crystal, space group, case, theory, width W of the frontier d bands [eV], strongest hopping in the frontier d bands [eV], spread of the frontier d orbitals' levels [eV]
SmVO3, Pnma, bands: r2scan, r2SCAN, 1.87, 0.226, 0.17